Calculated properties

The reaction [CHO2]* + Mo(CO)6 → [CHO2]Mo(CO)5* + CO at a full inhibitor layer of HCOOH (bound by HCOOH + OH* → CHO2* + H2O; 4.1 per nm²) on a-SiO2 with an OH site density of 4.1 sites/nm² (1.45 nm² cell, gas at 10 Pa) was studied in transition-state theory on r2SCAN+rVV10 (remark: not checked against measurements; from a constrained structure, not a true saddle; one patch of a glass that a learned potential made; the slab has a lower form; with estimated vibrations), where its Arrhenius activation energy of the reaction from the adsorbed state at 250 °C equals 1.34 eV, its log10 of the pre-exponential factor for the reaction from the adsorbed state in s⁻¹ at 250 °C equals 12.9, its lg(k/s⁻¹) for the reaction starting from the adsorbed state, 250 °C equals -0.1, its log10(k_rev/s⁻¹) at 250 °C equals 7.2 and its log10 of the reactive uptake coefficient at 250 °C equals -12.3.
The reaction [C2H3O2]* + Mo(CO)6 → [C2H3O2]Mo(CO)5* + CO at a full inhibitor layer of acetic acid (bound by AcOH + NH2* → C2H3O2* + NH3; 4.3 per nm²), less one molecule per cell, on amorphous Si3N4 with surface densities of 4.3 NH2 and 4.3 NH per nm² (1.16 nm² cell, gas at 10 Pa) was studied in transition-state theory on r2SCAN+rVV10 (remark: not checked against measurements; its edge-sharing tetrahedra may be unusually reactive; one patch of a glass that a learned potential made; the slab has a lower form; with estimated vibrations), where its Arrhenius activation energy of the reaction from the adsorbed state at 250 °C equals 1.18 eV, its log10 of the pre-exponential factor for the reaction from the adsorbed state in s⁻¹ at 250 °C equals 12.8, its lg(k/s⁻¹) for the reaction starting from the adsorbed state, 250 °C equals 1.5, its log10(k_rev/s⁻¹) at 250 °C equals 7.5 and its log10 of the reactive uptake coefficient at 250 °C equals -10.0.
Within transition-state theory on rev-vdW-DF2//r2SCAN+rVV10, the reaction W(CO)6 → W(CO)5* + CO at a full inhibitor layer of (dimethylamino)trimethylsilane (bound by SiMe3(NMe2) + H* → SiC3H9* + C2H7N; 2.7 per nm²), less one molecule per cell, on a-Al2O3 with an OH site density of 7.2 sites/nm² (1.11 nm² cell, gas at 10 Pa) (remark: not checked against measurements; one patch of a glass that a learned potential made; the slab has a lower form; with estimated vibrations) is found to have an Arrhenius activation energy of the reaction from the adsorbed state at 250 °C of 1.45 eV, a lg(k/s⁻¹) for the reaction starting from the adsorbed state, 250 °C of -2.8, a log10(k_rev/s⁻¹) at 250 °C of 2.9 and a log10 of the reactive uptake coefficient at 250 °C of -15.6.
The reaction [C4H10O3P]H* + Hf(OtBu)4 → [C4H10O3P]Hf(OtBu)3* + tBuOH (Hf(OtBu)4 = tetrakis(tert-butoxo)hafnium) at a full inhibitor layer of butylphosphonic acid (bound by BuPO3H2 → PC4H10O3* + ½ H2; 5.4 per nm²) on W (110), bare (1.48 nm² cell, gas at 10 Pa) was studied in transition-state theory on r2SCAN+rVV10 (remark: not checked against measurements; a lower path may exist; from a constrained structure, not a true saddle; with estimated vibrations), where its Arrhenius activation energy of the reaction from the adsorbed state at 250 °C equals 5.83 eV, its log10 of the pre-exponential factor for the reaction from the adsorbed state in s⁻¹ at 250 °C equals 9.7, its lg(k/s⁻¹) for the reaction starting from the adsorbed state, 250 °C equals -46.4 and its log10 of the reactive uptake coefficient at 250 °C equals -59.9.
The reaction Ru(dmbd)(CO)3 → Ru(dmbd)(CO)2* + CO* (Ru(dmbd)(CO)3 = tricarbonyl(2,3-dimethylbutadiene)ruthenium) at a full inhibitor layer of pyridine (bound by pyridine → C5H4N* + ½ H2; 4.5 per nm²), less one molecule per cell, on clean TiN(100) surface (1.78 nm² cell, gas at 10 Pa) was studied in transition-state theory on rev-vdW-DF2//r2SCAN+rVV10 (remark: not checked against measurements; its electronic state is in doubt; with estimated vibrations), where its Arrhenius activation energy of the reaction from the adsorbed state at 250 °C equals 1.53 eV, its lg(k/s⁻¹) for the reaction starting from the adsorbed state, 250 °C equals -3.0 and its log10 of forward reaction events per site per second at 250 °C, disregarding the reverse reaction equals -14.5.
Within transition-state theory on HSE06-D3(BJ)//r2SCAN+rVV10, the reaction [C4H9S]* + MoCl5 → Cl* + [C4H9S]MoCl4 at a full inhibitor layer of butanethiol (bound by BuSH → C4H9S* + H*; 0.8 per nm²) on bare a-HfO2 (1.19 nm² cell, gas at 10 Pa) (remark: not checked against measurements; one patch of a glass that a learned potential made; with estimated vibrations) is found to have an Arrhenius activation energy of the reaction from the adsorbed state at 400 °C of 1.37 eV, a lg(k/s⁻¹) for the reaction starting from the adsorbed state, 400 °C of 3.0, a log10(k_rev/s⁻¹) at 400 °C of 8.0, a −k_B d ln k_des/d(1/T) of the gaseous product at 400 °C of 1.36 eV, a base-10 logarithm of the product desorption rate constant in s⁻¹ at 400 °C of 8.4 and a log10 of the reactive uptake coefficient at 400 °C of 0.0.
The reaction Hf(NEtMe)4 → C12H31HfN4* + H* (by C-H scission; Hf(NEtMe)4 = tetrakis(ethylmethylamido)hafnium) at a full inhibitor layer of bis(dimethylamino)dimethylsilane (bound by SiMe2(NMe2)2 → SiC6H17N2* + ½ H2; 1.9 per nm²) on Ru (0001), bare (1.57 nm² cell, gas at 10 Pa) was studied in transition-state theory on r2SCAN+rVV10 (remark: not checked against measurements; the inhibitors move aside, over an unknown barrier; with estimated vibrations), where its Arrhenius activation energy of the reaction from the adsorbed state at 250 °C equals 1.02 eV, its log10 of the pre-exponential factor for the reaction from the adsorbed state in s⁻¹ at 250 °C equals 9.7, its lg(k/s⁻¹) for the reaction starting from the adsorbed state, 250 °C equals -0.1, its log10(k_rev/s⁻¹) at 250 °C equals 5.3 and its log10 of the reactive uptake coefficient at 250 °C equals -13.6.
The reaction [C2H3O2]* + AlMe2(OiPr) → Me* + [C2H3O2]AlMe(OiPr)* (AlMe2(OiPr) = isopropoxodimethylaluminium) at a full inhibitor layer of acetic acid (bound by AcOH → C2H3O2* + ½ H2; 6.7 per nm²), less one molecule per cell, on Cu (111), bare (1.48 nm² cell, gas at 10 Pa) was studied in transition-state theory on rev-vdW-DF2//r2SCAN+rVV10 (remark: not checked against measurements; with estimated vibrations), where its Arrhenius activation energy of the reaction from the adsorbed state at 250 °C equals 0.62 eV, its lg(k/s⁻¹) for the reaction starting from the adsorbed state, 250 °C equals 7.1, its log10(k_rev/s⁻¹) at 250 °C equals -1.5 and its log10 of forward reaction events per site per second at 250 °C, disregarding the reverse reaction equals 1.9.